Calculated properties

RbK2LiGe2Si2 (Pnma), temperature: 300
functional: Boltzmann equation in PET-MAD, on a structure that the potential relaxed and DFT didn't
directionally averaged lattice contribution to the thermal conductivity at 300 K (MLFF + BTE): 0.57 W/(m·K)
lattice thermal conductivity along the most conductive direction at 300 K from the Boltzmann transport equation with a machine-learned potential: 0.69 W/(m·K)
LTC in the most thermally resistive direction at 300 K from the phonon Boltzmann equation with MLIP force constants: 0.41 W/(m·K)
lattice thermal conductivity anisotropy ratio κ_max/κ_min at 300 K (BTE, machine-learned potential): 1.69
orientation-averaged phonon thermal conductivity at 300 K excluding phonon-isotope scattering (BTE with MLIP force constants): 0.58 W/(m·K)
MLIP-predicted mean relative line width of the phonon modes at 300 K from the Peierls-Boltzmann equation: 4.33 %